First-principles data

Q: What does DFT (r2SCAN) give for Pd4CuIn (space group C2/m)?
A: The quadrupole coupling size (In) is 76.1 MHz and the highest NQR line (In) is 11.7 MHz.